Calculated properties

Compound & Space group & Case & Method & Remark & Result \\
\hline
tantalum substituted for silicon at the (112)[1-10] symmetrical tilt grain boundary in C11b-structured WSi2 & - & substituted for the most compressed Si atom, one solute atom per 0.82 nm² of grain boundary & r2SCAN & not checked against measurements & segregation energy from substitutional solution in the WSi2 bulk (negative when the solute is bound) -0.32 eV \\
SiH2* dissociation to SiH* + H* on the CoSi2(110) surface exposing both Co and Si & - & - & optB88-vdW//rev-vdW-DF2 & not checked against measurements & reaction energy with each species adsorbed separately -0.28 eV \\
non-crystalline In–Ga–Zn oxide with [In]:[Ga]:[Zn] = 2:3:1 & - & O atom (neighbours In at 2.08 Å (which has 4 O), In at 2.10 Å (6 O), In at 2.15 Å (5 O); 2.6 Å from the defect) at an O vacancy holding two H (charge 0; as two H on metals; the missing O was bonded to 2 In and 2 Ga; nearest metals Ga at 2.2 Å, In at 2.3 Å, In at 2.4 Å, Ga at 2.5 Å and In at 3.4 Å) & LAK ΔSCF on r2SCAN geometries & not checked against measurements; a learned potential made the glass & E_B(O 1s) − ⟨E_B(O 1s, defect-free film)⟩ -1.13 eV \\
Al at the Ru(0001)/TiN(001) coincidence interface & - & interfacial solute density of one atom per 1.01 nm², 16:11 surface cells in coincidence at 4.3°, TiN side strained by 3.1% and -0.2% & RPBE & the same calculation in r2SCAN missed its lab check; an idealized interface, with no sites tried inside the TiN & effect of solute on work of separation, per solute atom, Rice-Wang (positive = cohesion-enhancing, negative = embrittling), Ru-side fracture surface carrying the solute -0.33 eV \\
monoclinic O2Zr & - & La–Ti complex (La_Zr–Ti_Zr), charge -2, spin 1/2, about C1 symmetry, nucleus: O with 1 Ti at 1.92 Å, 1 Zr at 2.05 Å and 1 La at 2.27 Å, 1.92 Å from the atom with the most spin & r2SCAN on HSE06 geometries & in a test radical the isotropic part was over 25% off the all-electron value & isotropic ¹⁷O HFCC 3.44 MHz; ¹⁷O dipolar hyperfine coupling T (A∥ = a_iso + 2T) -2.52 MHz \\
aqueous [Ce(C4H5O6)(H2O)6]³⁺ & - & dodecahedral, singlet, ligand bound by 1 alcohol O and 1 carboxyl O, protonated at alcohol O and carboxyl O ×2; ligand, in any protonation state: L-tartrate & B3LYP-D4/C-PCM with no outer waters & - & Ce–ligand alcohol O bond length 2.066 Å; cerium–carboxyl oxygen bond length 2.494 Å; shortest bond distance between cerium and an aqua ligand 2.429 Å; maximum Ce–O(water) bond length 2.513 Å \\
a-GaZnO (Ga:Zn = 5:1) & - & O atom (bonded to 2 Ga and 1 Zn; 3.14 Å from the defect) at an O vacancy (charge 0; the missing O was bonded to 3 Ga; nearest metals Ga at 1.6 Å, Ga at 1.6 Å, Ga at 2.9 Å, Zn at 3.7 Å and Ga at 3.7 Å) & LAK on r2SCAN geometries & such values missed their lab check; a learned potential made the glass & ¹⁷O quadrupole coupling C_Q (eQV_zz/h) 5.44 MHz \\
amorphous Ga2O3 & - & O atom (bonded to 3 Ga; 2.68 Å from the defect) at interstitial H (charge -1; as H on metal; nearest metals Ga at 1.7 Å, Ga at 1.9 Å, Ga at 2.8 Å, Ga at 3.2 Å and Ga at 3.3 Å) & r2SCAN & such values missed their lab check; a learned potential made the glass; usually not the lowest form at this charge & ¹⁷O quadrupole coupling C_Q (eQV_zz/h) 4.70 MHz; EFG asymmetry parameter η 0.79 \\
near-interface N_O in an a-Al2O3/a-In3GaZn2O8 stack & - & interface 1, depth 0.1 Å into a-In3GaZn2O8, CN(Al) = 1, CN(Ga) = 1, CN(In) = 1 & TASK & one site in one model; shallow levels aren't counted; includes a wider rearrangement of the stack; a more oxidized form may be more stable; its depth differs with its charge & q(E_F = E_VBM), a-In3GaZn2O8 5 e; q(E_F = E_CBM), a-In3GaZn2O8 -1 e \\
zinc-blende CdTe & F-43m & K on Cd's site & r2SCAN+rVV10 & - & net atomic charge of K from Bader analysis, defect charge state -1 0.74 e \\
non-crystalline In–Ga–Zn oxide with [In]:[Ga]:[Zn] = 1:2:1 & - & In atom (neighbours O at 2.07, 2.14, 2.14, 2.17, 2.23 and 2.57 Å; nearest metal Ga at 2.94 Å; 5.16 Å from the defect) at an O vacancy holding one H (charge 0; as H on metal; the missing O was bonded to 1 In, 1 Ga and 1 Zn; nearest metals Ga at 1.8 Å, Zn at 2.2 Å, In at 2.5 Å, Zn at 3.2 Å and Ga at 3.2 Å) & r2SCAN & a learned potential made the glass; this form is never the stable one in HSE06 & site-projected s spin magnetisation (PAW sphere) 0.003 electrons; p spin population ρ_p inside the atom's PAW sphere 0.001 electrons; d-orbital spin population in the atom's PAW sphere 0.000 electrons \\
the reaction CH3CH2I* → CH3CHI* + H* on Rh(111) precovered with 3.0 PF3 per nm² & - & 1.01 nm² cell & rev-vdW-DF2 & this method missed its lab check on clean surfaces' barriers; the barrier may be too high, as the path starts above the reactants' lowest state; any barrier to entering the layer is left out; only an estimate, as no saddle converged; a reactant or product has no intact minimum; further bonds break past the saddle & saddle-point energy with respect to the gaseous reactant -0.62 eV \\
non-crystalline In–Ga–Zn oxide with [In]:[Ga]:[Zn] = 5:1:3 & - & In atom (neighbours O at 2.08, 2.11, 2.14, 2.17 and 2.21 Å; nearest metal Zn at 3.00 Å; 2.44 Å from the defect) at an O vacancy (charge +2; the missing O was bonded to 3 In and 1 Zn; nearest metals Zn at 2.2 Å, In at 2.4 Å, In at 2.5 Å, In at 2.6 Å and In at 3.0 Å) & r2SCAN ΔSCF & not checked against measurements; a learned potential made the glass; without the cell's charged background, about 0.2 eV higher per unit of positive charge & E_B(In 3d) − ⟨E_B(In 3d, defect-free film)⟩ 0.54 eV \\
AlN(10-10) (bare) & - & band of the symmetric Si-C stretch of CH3 bonded to Si (mixed with the antisymmetric Al-N stretch of N bonded to three Al and Si; the lower in wavenumber of 2 such; one mode per cell) at the reacting site after the step SiMe3(NMe2) → SiMe3* + NMe2*, 0.9 nm² per periodic cell & r2SCAN+rVV10 & not checked against measurements; the product may have lower forms & IR band intensity per simulation cell (electric field along the surface normal) 9.0 km/mol \\
Zr_Mo defect 1.4 Å below the Mo(100) surface & - & - & r2SCAN+rVV10 on rescaled rev-vdW-DF2 geometries & the same calculation in rev-vdW-DF2 missed its lab check on pure metals & substitution energy of Zr for Mo relative to bulk Zr and bulk Mo 0.08 eV; E_segr from a like site at 4.6 Å depth to this site (negative if exothermic) -0.17 eV \\
non-crystalline In–Ga–Zn oxide with [In]:[Ga]:[Zn] = 2:1:2 & - & O atom (neighbours Ga at 1.85 Å (which has 4 O), Zn at 2.04 Å (3 O), In at 2.18 Å (5 O), Zn at 2.43 Å (5 O); 3.59 Å from the defect) at an O vacancy with one H 3.5 Å away (charge -1; as H on metal; the missing O was bonded to 2 In and 1 Zn; the metals nearest to the vacant site are In at 1.6 Å, Zn at 1.7 Å, Zn at 1.8 Å, In at 3.6 Å and Zn at 4.0 Å) & HSE06 ΔSCF on r2SCAN geometries & not checked against measurements; a learned potential made the glass; metals trap two of the electrons, and in HSE06 such forms are almost never as stable as charge +1; without the cell's charged background, about 0.2 eV higher per unit of positive charge & E_B(O 1s) − ⟨E_B(O 1s, defect-free film)⟩ -0.05 eV \\